Calculated properties

TaNb2B6 [P6/mmm]; DFT (r2SCAN); ε_2 at 0.5 eV excluding the intraband (Drude) term: 59; ε_2 at 0.75 eV excluding the intraband (Drude) term: 32; ε_2 at 1 eV excluding the intraband (Drude) term: 24; ε_2 at 1.25 eV excluding the intraband (Drude) term: 19; ε_2 at 1.5 eV excluding the intraband (Drude) term: 17; ε_2 at 2 eV excluding the intraband (Drude) term: 18
Rh5IrGa6 [Immm, orthorhombic]; DFT (r2SCAN); ε_2 at 3 eV excluding the intraband (Drude) term: 12; ε_2 at 5 eV excluding the intraband (Drude) term: 5.0